First-principles data

DFT-PBEsol predicts that intermetallic Pd₅Mg [Cmmm] has a density of states within about 0.2 eV of the Fermi energy of 1.044 states/eV per atom, an isotropic shear modulus μ (Hill approximation) of 59.41 GPa, an isotropic Young's modulus in the Voigt–Reuss–Hill (VRH) scheme of 159.5 GPa, a Poisson's ratio (Voigt–Reuss–Hill average) of 0.342, a longitudinal sound velocity v_l (polycrystalline) of 4.867 km s⁻¹ and a polycrystalline transverse sound velocity of 2.385 km s⁻¹.
vdW-DF-cx gives intermetallic TaNbFe [Imma] a density of states within about 0.2 eV of the Fermi energy of 1.107 states/eV per atom.
DFT-r2SCAN predicts that BaMg2AgZn [I4mm] has a density of states within about 0.2 eV of the Fermi energy of 0.671 states/eV per atom.
r²SCAN+SOC predicts that Cr₂O (chromium oxide) [P3̄m1] (lattice parameters set to V₂O values) has a density of states within about 0.2 eV of the Fermi energy of 0.741 states/eV per atom, a largest on-site spin moment of 2.141 μB and a largest single-atom μ_orb (magnitude) of 0.023 μB.
DFT-r2SCAN predicts that Sc₃GaN (scandium gallium nitride) [Pm3̄m] has a density of states within about 0.2 eV of the Fermi energy of 0.439 states/eV per atom, a direction-averaged ω_p of 3.095 eV and a direction-averaged ρλ of 19.37 10⁻¹⁶ Ω m².
AM05 predicts that Al2Ir [C2/m] has a density of states within about 0.2 eV of the Fermi energy of 0.380 states/eV per atom.
PBEsol+SOC predicts that Sn₃Ge₇ (tin germanide) [R3m] has a density of states within about 0.2 eV of the Fermi energy of 0.109 states/eV per atom.
HISS+SOC predicts that ZrWAg [P4/nmm] has a density of states within about 0.2 eV of the Fermi energy of 0.376 states/eV per atom.
OFR2 predicts that Ta₄NbN₅ (tantalum niobium nitride) [P6̄m2] has a density of states within about 0.2 eV of the Fermi energy of 0.035 states/eV per atom.
DFT (LDA) predicts that intermetallic ScZr₃ [Pmm2] (lattice parameters set to YZr₃ values) (remark: doubtful: the average over energy may be far from the value at the Fermi level itself, and can even change the other way) has a density of states within about 0.2 eV of the Fermi energy of 1.052 states/eV per atom and a ⟨v_F⟩ of 2.317 10⁵ m/s.
BEEF-vdW predicts that MoPd4 [R-3m] has a density of states within about 0.2 eV of the Fermi energy of 1.381 states/eV per atom.
DFT (LDA) gives gallium sesquitelluride [R3̄m] (lattice parameters set to In₂Te₃ values) a density of states within about 0.2 eV of the Fermi energy of 0.585 states/eV per atom.